Simulation summary

## glassy Ge0.5Te0.26As0.14Se0.1
r2SCAN+rVV10 results
remark: a learned potential made the glass
density: 5.234 g/cm³
Young's modulus: 35.171 GPa
mean coordination: 3.167
mean bond length: 2.565 Å
formation energy: 0.053 eV/atom

## glassy Nb0.63Ti0.37O2.31
r2SCAN+rVV10 results
remark: a learned potential made the glass
density: 4.29 g/cm³

## glassy Zr0.79Si0.21Ox
r2SCAN+rVV10 results
remark: a learned potential made the glass
density: 4.884 g/cm³
Young's modulus: 120.077 GPa
mean coordination of the cations: 5.930
mean bond length: 2.063 Å
formation energy: -3.494 eV/atom

## glassy Ge0.4Te0.31Sb0.17Se0.12
r2SCAN+rVV10 results
remark: a learned potential made the glass
density: 5.459 g/cm³
Young's modulus: 28.984 GPa
mean coordination: 3.007
mean bond length: 2.668 Å
formation energy: 0.033 eV/atom